Calculated properties

Formula & Symmetry & Case & Theory & Result \\
\hline
SiGe & Imm2 & at 1 GPa & r2SCAN & lattice parameter a 3.905 Å; b 6.746 Å; lattice constant c 6.755 Å; ρ 3.759 g/cm3; mean nearest-neighbour (NN) spacing 2.369 Å; smallest first-neighbour distance of silicon 2.361 Å \\
MgAl2S4 (magnesium thioaluminate) & R-3m & - & r2SCAN+D3(BJ) & lattice parameter a 3.678 Å; lattice constant c 36.54 Å; ρ 2.403 g/cm3; mean nearest-neighbour (NN) spacing 2.256 Å \\